Formula; Case; Functional; Remark; Energy of the TS with respect to the neutral site alone and an isolated hydrogen atom [eV]
regular Si–O bond near the interface between amorphous SiO₂ and amorphous Y₂O₃ on top of it; 0.7 Å into the amorphous SiO2 from interface 1, total charge 0, reaction: among the atoms of Si-O + a free H atom, a step that breaks Y-O, Y-O and Si-O and forms Y-O, Y-O, Y-O and O-H; HISS; "one path at one site in one model; a more direct path may be much lower; an end point may not be fully relaxed; may include a change elsewhere in the stack; not checked against measurements"; 1.62